Simulation summary

- rhombohedral CsReF6(11-20) surface (space group R-3), 8.0 Å slab: PBEsol mean nearest-neighbor separation 2.041 Å, height difference between the highest and lowest nuclei in the film 6.795 Å, smallest interatomic separation 1.866 Å
- triclinic MgGaAlSeS2Te (space group P1): PET-OMat-S (machine-learned potential) shear sound speed (polycrystalline) 2.345 km s⁻¹, Debye characteristic temperature from elastic data 261.4 K
- orthorhombic MgLaNO (space group Pmc2_1): HSE06 calculated bandgap energy 2.0 eV
- rhombohedral Nb2O3(10-11) surface (space group R-3), 12.5 Å slab: PBEsol γ_surf 0.9 J/m²